DFT results

| Crystal | Space group | System | Functional | Remark | Core-level Ge 2p binding-energy shift (relative to the perfect crystal) [eV] |
|---|---|---|---|---|---|
| zinc-blende Si₀.₅Ge₀.₅ | F4̄3m | point defect Rh_Si, an ordered alloy, charge -1, atom: Ge with 3 Si at 2.33 to 2.41 Å and 1 Rh at 2.36 Å, 2.4 Å from the defect | PBEsol ΔSCF on r2SCAN geometries | such values missed their lab check; metastable, as the same atoms form a lower defect; one k-point can split like atoms by about 0.3 eV | -0.89 |